Computed values

* SnGe7 (No. 38), uniaxial [100] strain of -2%: optB88-vdW D(E) averaged from about 0.2 eV below to about 0.2 eV above EF 0.060 states/eV per atom, E(ε) − E(0) 2.595 meV/atom, axial stress under uniaxial loading (tensile positive) -1.693 GPa
* Be2Li2CSe (No. 99): PBE+D3(BJ) V/N 10.7 Å3/atom
* NbTaC2 (P4/mmm): GGA-PBEsol compression modulus 334 GPa
* GaInO2, 2D sheet: GGA-PBEsol mean in-plane stiffness (2D Young's modulus) 96.68 N/m
* AlGaAs2 (No. 156): PET-OMAD-S (machine-learned potential) (remark: without LO-TO splitting) highest-frequency Γ mode without LO–TO splitting 348 cm-1
* Al2AgCo (No. 123), -3% (001) biaxial strain: PET-OMat-S (machine-learned potential) softest optical mode frequency at q = 0 (negative if unstable) 74.38 cm-1
* Ga2AsP (No. 8), uniaxial ε_[001] = +2%, ε⊥ = 0: GFN1-xTB (tight binding) E(ε) − E(0) 3.702 meV/atom, axial stress under uniaxial loading (tensile positive) 2.497 GPa
* BiSbSTe2, 2D sheet, biaxial strain ε∥ = +4.5%: MACE-MPA-0+D3(BJ) (machine-learned potential) (remark: without LO-TO splitting) highest-frequency Γ mode without LO–TO splitting 256 cm-1
* rock-salt TiN (Fm-3m): PW91 D(E) averaged from about 0.2 eV below to about 0.2 eV above EF 0.410 states/eV per atom, Fermi velocity averaged over the Fermi surface 7.209 10⁵ m/s
* ZnMgO2 (No. 166), (0001) in-plane biaxial strain of +2.25%, no out-of-plane cell relaxation: GGA-PBEsol harmonic average of the effective mass of holes over crystal directions 1.221 m_0
* In3Ag6Au5 (No. 156), -0.75% (0001) biaxial strain: PET-OMat-S (machine-learned potential) E(ε) − E(0) 0.482 meV/atom, mean in-plane stress σ∥ (positive = tensile) -0.585 GPa
* zinc blende MgTe: GGA-PBEsol total energy per atom referenced to the wurtzite (B4) structure 1.57 meV/atom
* Hf2YKO6 (No. 123), at the lattice parameters of KLaHf2O6: r²SCAN calculated bandgap 3.61 eV
* Co2VGe (No. 225): GGA-PBE softest optical mode frequency at q = 0 (negative if unstable) 217.5 cm-1
* PtAl (R-3m): r²SCAN formation energy from the elements -0.84 eV per atom [measured: PtAl (P213): formation enthalpy = -47.95 kcal/mol (298 K)]
* NbTiSr2O6 (No. 123), -1.6% (110) biaxial strain: PET-OMat-S (machine-learned potential) V/N 12.7 Å3/atom
* GaAsP2Se6 (No. 4), -2% (100) biaxial strain: PET-OMat-S (machine-learned potential) V/N 26.7 Å3/atom
* InAl2 (Immm): PET-MAD-S 1.6 (machine-learned potential) modulus of rigidity (Hill average) 12.45 GPa, Young's modulus E in the Hill approximation 35.00 GPa, ν_VRH 0.406, longitudinal wave speed cL in a polycrystal 4.021 km s⁻¹, transverse elastic wave velocity in the polycrystal 1.603 km s⁻¹, θD^el 201.6 K
* CrO3 (No. 40), uniaxial [100] strain of +2%: optB88-vdW (remark: doubtful) harmonic average of the effective mass of holes over crystal directions 2.159 m_0
* TaNbN2 (No. 187): GGA-PBE V/N 10.7 Å3/atom
* PbCdSSe (R3m), +1% biaxial strain in the (11-20) plane: PET-OMAD-S (machine-learned potential) V/N 24.1 Å3/atom
* zinc-blende AlP (F-43m), +0.8% biaxial strain in the (111) plane: GW (G0W0@PBE) calculated direct gap Eg,dir 3.772 eV [measured: unstrained AlP (cubic, F-43m): smallest direct gap = 3.6 eV (4.2 K, at Γ point)]
* ZrCe2O6 (No. 164), (0001) in-plane biaxial strain of +1.6%, no out-of-plane cell relaxation: GGA-PBE (remark: without LO-TO splitting) highest-frequency Γ mode without LO–TO splitting 540 cm-1
* In5GaN6 (No. 156), -1.5% (11-20) biaxial strain: PET-MAD-S 1.6 (machine-learned potential) E(ε) − E(0) 4.933 meV/atom, mean in-plane stress σ∥ (positive = tensile) -3.529 GPa
* Na6GeS (No. 187), pressurized to 4 GPa: GGA-PBEsol volume change -13.69 %
* WMo3S5Se3 (No. 156): MACE-MPA-0+D3(BJ) (machine-learned potential) V/N 18.6 Å3/atom
* In2AlN3 (No. 63): rev-vdW-DF2 calculated direct gap Eg,dir 0.555 eV
* TaRuSi (Ima2), -1% biaxial strain in the (001) plane: r²SCAN D(E) averaged from about 0.4 eV below to about 0.4 eV above EF 0.644 states/eV per atom, E(ε) − E(0) 3.762 meV/atom, mean in-plane stress σ∥ (positive = tensile) -4.077 GPa
* Co2NiSi2 (No. 156): LDA D(E) averaged from about 0.2 eV below to about 0.2 eV above EF 0.721 states/eV per atom
* NbWV2O8 (P2/m): MACE-MPA-0 (machine-learned potential) (remark: doubtful: it relaxed to a cell whose proportions differ from the given one's by over 8%) modulus of rigidity (Hill average) 68.22 GPa, Young's modulus E in the Hill approximation 181.2 GPa
* ZrSiC2 (P3m1), +1% biaxial strain in the (0001) plane: GGA-PBEsol (remark: without LO-TO splitting) highest-frequency Γ mode without LO–TO splitting 842 cm-1
* AlWN2 (No. 25): PET-OMat-S (machine-learned potential) V/N 9.7 Å3/atom